Simulation summary

Within MACE-MPA-0 (machine-learned potential), Co5AgCu2 in Pm (-0.8% biaxial strain parallel to (100)) is found to have an energy difference ΔE with respect to the unstrained lattice of 1.254 meV per atom and a mean in-plane normal stress in the tension-positive convention of -2.090 GPa.

Al4HfZrC5 in R3m (+0.75% uniaxial strain along [11-20]) was studied in MACE-MPA-0 (machine-learned potential), where its energy difference ΔE with respect to the unstrained lattice equals 0.609 meV per atom and its uniaxial stress (tension positive) equals 2.131 GPa.

Within DFT-LDA, beta-stannous selenide (-2% [100] uniaxial strain) is found to have an energy difference ΔE with respect to the unstrained lattice of 2.212 meV per atom and a uniaxial stress (tension positive) of -1.386 GPa.

Within DFT (PBE), SnGeSi4 in P3m1 (+0.75% [1-100] uniaxial strain) is found to have an energy difference ΔE with respect to the unstrained lattice of 0.503 meV per atom and a uniaxial stress (tension positive) of 0.922 GPa.

Within PET-MAD-S 1.6 (machine-learned potential), Ni2SeS in P-6m2 (+5.4% shear strain between [1-100] and [0001]) is found to have an energy difference ΔE with respect to the unstrained lattice of 0.429 meV per atom and a τ of 0.254 GPa.

Within r2SCAN meta-GGA, KTaO3 in Pm-3m (-1% biaxial strain in the (001) plane) is found to have an energy difference ΔE with respect to the unstrained lattice of 4.531 meV per atom and a mean in-plane normal stress in the tension-positive convention of -5.471 GPa.

Within DFT (PBE), MgZn2In2O6 in R3m (+1.6% biaxial strain parallel to (0001)) is found to have an energy difference ΔE with respect to the unstrained lattice of 5.258 meV per atom and a mean in-plane normal stress in the tension-positive convention of 3.818 GPa.

Be12Ta in I4/mmm (+3% biaxial strain parallel to (100)) was studied in DFT (PBEsol) (remark: doubtful), where its energy difference ΔE with respect to the unstrained lattice equals 16.63 meV per atom.

Within rigid-ion Morse (force field), barium zirconium trisilicate in P-6c2 (-4.5% biaxial strain parallel to (0001)) is found to have an energy difference ΔE with respect to the unstrained lattice of 28.86 meV per atom and a mean in-plane normal stress in the tension-positive convention of -7.248 GPa.

Within PET-OMAD-S (machine-learned potential), tungstia in Cmcm (+0.8% biaxial strain parallel to (010)) is found to have an energy difference ΔE with respect to the unstrained lattice of 1.791 meV per atom and a mean in-plane normal stress in the tension-positive convention of 2.550 GPa.

Within PET-OMAD-S (machine-learned potential), Hf2Zr3C5 in R-3m (-1% [1-100] uniaxial strain) is found to have an energy difference ΔE with respect to the unstrained lattice of 1.311 meV per atom and a uniaxial stress (tension positive) of -3.345 GPa.

Within PET-OMat-S (machine-learned potential), K3RbSeTe4 in Imm2 (-1.5% biaxial strain in (001), no Poisson relaxation) is found to have an energy difference ΔE with respect to the unstrained lattice of 1.801 meV per atom and a mean in-plane normal stress in the tension-positive convention of -0.458 GPa.